TaNbPt [Fmm2] by r²SCAN → quadrupole coupling size (Nb) 29.4 MHz, highest NQR line (Nb) 4.73 MHz
K2Cr2NpS6 [C2/m] by r²SCAN → quadrupole coupling size (Cr) 2.17 MHz, highest NQR line (Cr) 1.08 MHz
LuMn2Ge2 [I4/mmm] by r²SCAN → quadrupole coupling size (Mn) 7.39 MHz, highest NQR line (Mn) 1.96 MHz, field gradient Vzz (Ge) 5.86 ×10²¹ V/m², field gradient's asymmetry (Ge) 0.11, quadrupole coupling size (Ge) 27.8 MHz, highest NQR line (Ge) 4.63 MHz
ScPt5Al2 [I4/mmm] by r²SCAN → quadrupole coupling size (Al) 2.28 MHz, highest NQR line (Al) 0.683 MHz
NaCa₃RuO₆ [R3̄c, no. 167] by r²SCAN → quadrupole coupling size (Ca) 2.33 MHz, highest NQR line (Ca) 0.490 MHz, field gradient Vzz (Ru) 0.84 ×10²¹ V/m², field gradient's asymmetry (Ru) 0.00, quadrupole coupling size (Ru) 9.29 MHz, highest NQR line (Ru) 2.79 MHz
CaY₅Al₃ [P6₃/mcm, no. 193] by r²SCAN → quadrupole coupling size (Al) 2.44 MHz, highest NQR line (Al) 0.725 MHz
Au₃Zn₂In₂ [C2/m, no. 12] by r²SCAN → quadrupole coupling size (In) 78.9 MHz, highest NQR line (In) 12.3 MHz
La₄SbAsTe₂ [P2/m, no. 10] by r2SCAN+rVV10 → quadrupole coupling size (As) 7.25 MHz, highest NQR line (As) 3.68 MHz